{"compound": "Sn4PtS3Se7", "space_group": "Cm", "system": "sheet, 1 layer", "method": "HISS", "calculated VBM–CBM gap [eV]": 1.92}
{"compound": "Y2CoIn2", "space_group": "#12", "method": "DFT-PBEsol", "calculated VBM–CBM gap [eV]": 0.00}
{"compound": "Po2SO3", "space_group": "#224", "method": "DFT-HSE06", "calculated VBM–CBM gap [eV]": 1.13}
{"compound": "ZrNbGa(100) slab", "space_group": "#129", "system": "slab thickness = 9.6 Å", "method": "r2SCAN+D3(BJ)-ATM", "calculated VBM–CBM gap [eV]": 0.00}